Simulation summary

## SiN:H (amorphous, H content 20 at.%, model Si$_{44}$N$_{62}$H$_{26}$), reaction Si-H + HBr → Si-Br + H2 of one molecule with one Si-H bond, one 1.48 Å bond chosen for a low-energy saddle point, first shell of the attacked Si: H at 1.48 Å and N at 1.72, 1.73 and 1.75 Å, first shell of the leaving H: 1 Si
transition-state theory on r2SCAN+rVV10 results
remark: not checked against measurements; the glass is a bond-switching model; no tunnelling or back reaction
log10 of the attempt frequency in s⁻¹ at 900 °C, including the zero-point energy factor: 13.5

## CH$_{2}$-bridged OSG (SiCOH) with CH$_{2}$ at 25% of the bridging sites (modeled as Si$_{32}$C$_{16}$O$_{48}$H$_{32}$), reaction Si-O + HF → Si-F + H-O of one molecule with one Si-O bond, one bond chosen as representative, 1.63 Å long, coordination 4 O at the attacked Si and 2 Si at the leaving O, angle at that O 144°
transition-state theory on r2SCAN+rVV10 results
remark: not checked against measurements; the glass is a bond-switching model; the highest of 2 saddles; rough, as the saddle's unstable mode wasn't resolved; no tunnelling or back reaction
log10 of the attempt frequency in s⁻¹ at 25 °C, including the zero-point energy factor: 11.1
log10 of the first-order rate constant in s⁻¹ at 400 °C for a molecule adjacent to the bond: -0.2
log10 of the number of reactions per bond per second at 400 °C when equilibrated with the gas at 1 bar: -3.2
log10 of the attempt frequency in s⁻¹ at 400 °C, including the zero-point energy factor: 11.3
log10 of the first-order rate constant in s⁻¹ at 900 °C for a molecule adjacent to the bond: 4.7
log10 of the number of reactions per bond per second at 900 °C when equilibrated with the gas at 1 bar: 0.4

## hydrogen-free silicon oxycarbide glass with 9 atomic percent carbon (simulated as Si$_{42}$C$_{10}$O$_{64}$), reaction Si-O + HCl → Si-Cl + H-O of one molecule with one Si-O bond, attack at the Si of one SiO3C1 unit, 1.67 Å bond taken as typical, leaving O shared by 2 Si with a bridging angle of 131°
transition-state theory on r2SCAN+rVV10 results
remark: not checked against measurements; the glass is a bond-switching model; no tunnelling or back reaction
log10 of the attempt frequency in s⁻¹ at 900 °C, including the zero-point energy factor: 11.2

## phosphosilicate glass (P/Si molar ratio 0.125, simulated as Si$_{32}$P$_{4}$O$_{74}$), reaction P-O + NH3 → P-NH2 + H-O of one molecule with one P-O bond, for one 1.58 Å P–O bond chosen for its low-energy transition state, attacked P coordinated by 4 O, leaving O by 2 P, P–O–P angle 132°
transition-state theory on r2SCAN+rVV10 results
remark: not checked against measurements; the glass is a bond-switching model; other bonds change too; includes the molecule's move from another atom, where it may react more easily; rough, as the saddle's unstable mode wasn't resolved; no tunnelling or back reaction
log10 of the attempt frequency in s⁻¹ at 25 °C, including the zero-point energy factor: 13.5
log10 of the first-order rate constant in s⁻¹ at 400 °C for a molecule adjacent to the bond: -1.9
log10 of the attempt frequency in s⁻¹ at 400 °C, including the zero-point energy factor: 13.3
log10 of the first-order rate constant in s⁻¹ at 900 °C for a molecule adjacent to the bond: 4.5
log10 of the attempt frequency in s⁻¹ at 900 °C, including the zero-point energy factor: 13.2

## hydrogenated a-SiCN containing 39 atom % H (Si$_{36}$N$_{22}$C$_{28}$H$_{54}$ supercell), reaction Si-N + H2 → Si-H + H-N of one molecule with one Si-N bond, for one typical Si–N bond of length 1.78 Å, Si bound to 3 N and 1 C, departing N bound to 3 Si, Si–N–Si angles of 120° and 125° to this bond
transition-state theory on r2SCAN+rVV10 results
remark: not checked against measurements; the glass is a bond-switching model; other bonds change too; the highest of 3 saddles; a higher saddle may lie on the way; no tunnelling or back reaction
log10 of the attempt frequency in s⁻¹ at 900 °C, including the zero-point energy factor: 10.5

## amorphous SiO$_{2}$ network, reaction Si-O + HBr → Si-Br + H-O of one molecule with one Si-O bond, for one 1.64 Å Si–O bond chosen for its low-energy transition state, attacked Si coordinated by 4 O, leaving O by 2 Si, Si–O–Si angle 128°
transition-state theory on r2SCAN+rVV10 results
remark: not checked against measurements; a learned potential made the glass; rough, as the saddle's unstable mode wasn't resolved; no tunnelling or back reaction
log10 of the attempt frequency in s⁻¹ at 25 °C, including the zero-point energy factor: 10.9
log10 of the first-order rate constant in s⁻¹ at 400 °C for a molecule adjacent to the bond: 4.4
log10 of the number of reactions per bond per second at 400 °C when equilibrated with the gas at 1 bar: -0.1
log10 of the attempt frequency in s⁻¹ at 400 °C, including the zero-point energy factor: 11.2
log10 of the first-order rate constant in s⁻¹ at 900 °C for a molecule adjacent to the bond: 7.3
log10 of the number of reactions per bond per second at 900 °C when equilibrated with the gas at 1 bar: 2.1

## F-doped silicon oxide (SiOF) with 7 at.% F (amorphous Si$_{36}$F$_{8}$O$_{68}$ model), reaction Si-O + H2 → Si-H + H-O of one molecule with one Si-O bond, for one 1.63 Å Si–O bond selected for low product energy, attacked Si coordinated by 4 O, leaving O by 2 Si, Si–O–Si angle 123°
transition-state theory on r2SCAN+rVV10 results
remark: not checked against measurements; the glass is a bond-switching model; no tunnelling or back reaction
log10 of the attempt frequency in s⁻¹ at 25 °C, including the zero-point energy factor: 11.7
log10 of the first-order rate constant in s⁻¹ at 400 °C for a molecule adjacent to the bond: -5.4
log10 of the number of reactions per bond per second at 400 °C when equilibrated with the gas at 1 bar: -10.4
log10 of the attempt frequency in s⁻¹ at 400 °C, including the zero-point energy factor: 11.6
log10 of the first-order rate constant in s⁻¹ at 900 °C for a molecule adjacent to the bond: 1.7
log10 of the number of reactions per bond per second at 900 °C when equilibrated with the gas at 1 bar: -3.1

## amorphous SiOCN network in which 11% of the atoms are hydrogen (simulation cell Si$_{40}$O$_{40}$N$_{18}$C$_{10}$H$_{14}$), reaction Si-C + HF → Si-F + H-C of one molecule with one Si-C bond, for one 1.88 Å bond taken as typical, with C (coordinated to 2 H and 2 Si, at 106°, 106° and 129° to the bond) displaced from the attacked Si (coordinated to 2 O, 1 N and 1 C)
transition-state theory on r2SCAN+rVV10 results
remark: not checked against measurements; the glass is a bond-switching model; no tunnelling or back reaction
log10 of the attempt frequency in s⁻¹ at 25 °C, including the zero-point energy factor: 14.1
log10 of the first-order rate constant in s⁻¹ at 400 °C for a molecule adjacent to the bond: -1.1
log10 of the number of reactions per bond per second at 400 °C when equilibrated with the gas at 1 bar: -5.1
log10 of the attempt frequency in s⁻¹ at 400 °C, including the zero-point energy factor: 13.1
log10 of the first-order rate constant in s⁻¹ at 900 °C for a molecule adjacent to the bond: 4.7
log10 of the number of reactions per bond per second at 900 °C when equilibrated with the gas at 1 bar: -0.4

## amorphous Si$_{28}$B$_{6}$P$_{4}$O$_{75}$ (BPSG, 3 B : 2 P : 14 Si), reaction Si-O + H2 → Si-H + H-O of one molecule with one Si-O bond, one bond chosen as representative, 1.61 Å long, coordination 4 O at the attacked Si and 2 Si at the leaving O, angle at that O 137°
transition-state theory on r2SCAN+rVV10 results
remark: not checked against measurements; the glass is a bond-switching model; no tunnelling or back reaction
log10 of the attempt frequency in s⁻¹ at 25 °C, including the zero-point energy factor: 11.6
log10 of the first-order rate constant in s⁻¹ at 400 °C for a molecule adjacent to the bond: -8.6
log10 of the number of reactions per bond per second at 400 °C when equilibrated with the gas at 1 bar: -14.2
log10 of the attempt frequency in s⁻¹ at 400 °C, including the zero-point energy factor: 11.6
log10 of the first-order rate constant in s⁻¹ at 900 °C for a molecule adjacent to the bond: -0.1
log10 of the number of reactions per bond per second at 900 °C when equilibrated with the gas at 1 bar: -5.3

## amorphous Si$_{2}$N$_{2}$O network, reaction Si-N + HF → Si-F + H-N of one molecule with one Si-N bond, a single typical 1.75 Å bond between the attacked Si (bound to 4 N) and the leaving N (bound to 3 Si, angles to the bond 109° and 121°)
transition-state theory on r2SCAN+rVV10 results
remark: not checked against measurements; a learned potential made the glass; the attacked bond doesn't fully break; no tunnelling or back reaction
log10 of the attempt frequency in s⁻¹ at 900 °C, including the zero-point energy factor: 12.8

## amorphous carbon-doped silicon oxide (SiCOH) with a methyl/Si molar ratio of two thirds (represented by Si$_{27}$C$_{18}$O$_{45}$H$_{54}$), reaction Si-O + HCl → Si-Cl + H-O of one molecule with one Si-O bond, attack at the Si of one SiO3C1 unit, 1.62 Å bond taken as typical, leaving O shared by 2 Si with a bridging angle of 150°
transition-state theory on r2SCAN+rVV10 results
remark: not checked against measurements; the glass is a bond-switching model; rough, as the saddle's unstable mode wasn't resolved; no tunnelling or back reaction
log10 of the attempt frequency in s⁻¹ at 900 °C, including the zero-point energy factor: 11.5

## amorphous Si$_{4}$O$_{5}$N$_{2}$ network, reaction Si-N + H2O → Si-OH + H-N of one molecule with one Si-N bond, at one 1.84 Å bond picked for a low transition state and for a low product, with the attacked Si bonded to 3 O and 1 N, and the leaving N to 3 Si at angles of 110° and 142° to the bond
transition-state theory on r2SCAN+rVV10 results
remark: not checked against measurements; a learned potential made the glass; rough, as the saddle's unstable mode wasn't resolved; no tunnelling or back reaction
log10 of the attempt frequency in s⁻¹ at 900 °C, including the zero-point energy factor: 13.0

## hydrogenated amorphous SiC with 42 atomic percent hydrogen (simulated as Si$_{40}$C$_{44}$H$_{60}$), reaction Si-H + NH3 → Si-NH2 + H2 of one molecule with one Si-H bond, at one 1.48 Å bond picked as typical, with the attacked Si bonded to 1 H, 1 C and 2 Si, and the leaving H to 1 Si
transition-state theory on r2SCAN+rVV10 results
remark: not checked against measurements; the glass is a bond-switching model; a higher saddle may lie on the way; no tunnelling or back reaction
log10 of the attempt frequency in s⁻¹ at 900 °C, including the zero-point energy factor: 11.6

## amorphous SiBCN with 8% H (modelled as Si28B24N54C8H10), reaction B-N + H2 → B-H + H-N of one molecule with one B-N bond, at one 1.44 Å bond picked for a low product, with the attacked B bonded to 2 N and 1 C, and the leaving N to 1 H and 2 B at angles of 104° and 114° to the bond
transition-state theory on r2SCAN+rVV10 results
remark: not checked against measurements; the glass is a bond-switching model; a higher saddle may lie on the way; no tunnelling or back reaction
log10 of the attempt frequency in s⁻¹ at 25 °C, including the zero-point energy factor: 11.4
log10 of the attempt frequency in s⁻¹ at 400 °C, including the zero-point energy factor: 11.6
log10 of the attempt frequency in s⁻¹ at 900 °C, including the zero-point energy factor: 11.5

## amorphous organosilicate dielectric (SiCOH) averaging 0.33 methyl groups per silicon atom (simulated as Si$_{30}$C$_{10}$O$_{55}$H$_{30}$), reaction Si-O + NH3 → Si-NH2 + H-O of one molecule with one Si-O bond, r(Si–O) = 1.63 Å, θ(Si–O–Si) = 151°, one bond selected for low E$_{product}$, attacked Si CN = 3 (O) + 1 (C), leaving O CN = 2 (Si)
transition-state theory on r2SCAN+rVV10 results
remark: not checked against measurements; the glass is a bond-switching model; no tunnelling or back reaction
log10 of the attempt frequency in s⁻¹ at 25 °C, including the zero-point energy factor: 12.6
log10 of the first-order rate constant in s⁻¹ at 400 °C for a molecule adjacent to the bond: 1.7
log10 of the number of reactions per bond per second at 400 °C when equilibrated with the gas at 1 bar: -3.9
log10 of the attempt frequency in s⁻¹ at 400 °C, including the zero-point energy factor: 12.1
log10 of the first-order rate constant in s⁻¹ at 900 °C for a molecule adjacent to the bond: 5.9
log10 of the number of reactions per bond per second at 900 °C when equilibrated with the gas at 1 bar: 0.0